Computed values

Within MACE-MPA-0 (machine-learned potential), Mn2FeNi [Pmm2] (at 6 GPa) is found to have a lowest optical phonon frequency at Γ (imaginary shown as negative) of 136.4 cm⁻¹. orthorhombic ordered Ta0.25Nb0.75As0.25P0.75 [No. 25] was studied in PET-OMat-S (machine-learned potential), where its lowest optical phonon frequency at Γ (imaginary shown as negative) equals 80.27 cm⁻¹. Within HSEsol, hexagonal SZr2 [No. 194] is found to have a lowest optical phonon frequency at Γ (imaginary shown as negative) of 87.58 cm⁻¹. Within PET-MAD-S 1.6 (machine-learned potential), triclinic CrMoTa4Ti4 [No. 2] is found to have a lowest optical phonon frequency at Γ (imaginary shown as negative) of 82.55 cm⁻¹.